Simulation summary

r²SCAN gives Ba4Zr3TiO12 in P4/mmm a percentage change in lattice constant a for a volume change of 1% of 0.33 and a percentage lattice strain Δc/c at 1% volume dilatation of 0.33. r2SCAN+rVV10 predicts that Sr3Ca3As4P2 in P-62m, no. 189 has a r.m.s. amplitude of thermal vibration of Sr along the c-axis at T = 298 K of 0.092 Å, a √⟨u_⊥c²⟩ of Sr at 298 K of 0.093 Å, a r.m.s. amplitude of thermal vibration of Ca along the c-axis at T = 298 K of 0.099 Å, a √⟨u_⊥c²⟩ of Ca at 298 K of 0.096 Å, a r.m.s. amplitude of thermal vibration of As along the c-axis at T = 298 K of 0.089 Å and a √⟨u_⊥c²⟩ of As at 298 K of 0.099 Å.